Calculated properties

fluorinated bixbyite In2O3(111), F areal density 3.4 × 10¹⁴ cm⁻², ligand transfer F* + Ga(NMe2)3 → NMe2* + GaF(NMe2)2, which hands NMe2 to a top In atom (originally bonded to 3 O and 3 F), 1.78 nm² cell by r2SCAN+rVV10 (remark: not checked against measurements; its electronic state is in doubt) => ΔE from separated reactants to adsorbed products, prior to desorption -1.28 eV